* CoZnInGa (P42nm, #102): hybrid DFT (HSE06) calculated energy band gap 0.0 eV
* CsSr2Bi (R-3m): r2SCAN+rVV10 theoretical density 3.34 g/cm3, cohesive energy (E_coh) 2.33 eV per atom, electronic DOS g(E_F) 0.599 per eV per atom
* B4C (boron carbide) (Cm, #8), (1 0 -1) slab: DFT (r2SCAN) (remark: may be polar) surface formation energy 3.5 J m⁻²
* GaMoO3 (R3m): r2SCAN+U volume per atom 11 A^3/atom
* TiVO3 (Pna21, #33): r2SCAN+U magnetic moment per atom 0.0 μB/atom
* ThB2C (Pmma, #51), spin-orbit: if heavy: the Boltzmann equation for a metal (on r2SCAN's electron-phonon coupling, with PBEsol's spin-orbit correction) phonon-limited electrical resistivity at room temperature (r2SCAN, including any spin-orbit correction) 17.20 micro-ohm cm, phonon-limited resistivity at room temperature along the most conductive direction (r2SCAN, with any spin-orbit correction) 13.28 micro-ohm cm, maximum-to-minimum directional resistivity ratio from r2SCAN with any spin-orbit coupling correction 1.65, electronic mean free path ℓ at room temperature from r²SCAN, with any spin–orbit coupling correction included 14.5 nm, τ_Drude(300 K) 20.6 fs, electrical resistivity of a square nanowire 8 nm wide at room temperature (r2SCAN, with any SOC correction) 28.0 micro-ohm cm
* LaB3O6 (lanthanum metaborate) (R3, #146), temperature: 300: DFT (r2SCAN) lattice thermal conductivity along the most conductive direction at room temperature (BTE, r2SCAN) 16.88 W m-1 K-1, average lattice thermal conductivity κ_L at room temperature without isotope scattering (Boltzmann transport equation, r2SCAN) 16.27 W m-1 K-1, four-phonon scattering fraction for heat-carrying modes at room temperature from the Boltzmann transport equation with r2SCAN 2.7 %, phonon MFP at 50% of cumulative κ_L at room temperature from the Boltzmann transport equation with r2SCAN 117.4 nm, lattice thermal conductivity along the a axis at room temperature from the Boltzmann transport equation with r2SCAN 15.76 W m-1 K-1, component of the lattice thermal conductivity tensor along b at room temperature (DFT-r2SCAN, BTE) 15.76 W m-1 K-1
* YAlS3 (Ama2, #40): r2SCAN+rVV10 formation enthalpy -1.8 eV per atom
* Au3TaTe4 (P-43m): r2SCAN+rVV10 theoretical density 8.88 g/cm3, cohesive energy (E_coh) 3.92 eV per atom
* Ti3Rh3SiP2 (P-62m, #189), spin-orbit: if heavy: anisotropic Eliashberg theory in r2SCAN anisotropic Eliashberg T_c (r2SCAN, with any spin-orbit correction) 5.5 K
* WTe2O7 (Pmn21): r2SCAN+D4 modulus of elasticity in shear 18 GPa, elastic modulus 44 GPa
* ZnAlON (Pna21): DFT (r2SCAN) magnetic moment per atom 0.0 μB/atom